Simulation summary

Compound  Symmetry  Functional  Compression modulus [GPa]
Ga4AlAs3Sb2  Cm  SevenNet-l3i5 (machine-learned potential)  52